Calculated properties

compound; case; functional; remark; VBM relative to the vacuum level above [eV]; conduction band edge with respect to the vacuum level above the slab [eV]
a 3-layer stack of MoSe2 in AbA CaC AcA stacking; sites lettered from the bottom, anions in capitals; rev-vdW-DF2; not checked against measurements; -5.262; -4.258
monolayer MoS₂ sandwiched between two WS₂ monolayers in the AbA CaC AbA configuration; stacking notation starts at the bottom, capitals mark anions, common in-plane lattice imposed on the layers; LDA; not checked against measurements; -5.457; -4.440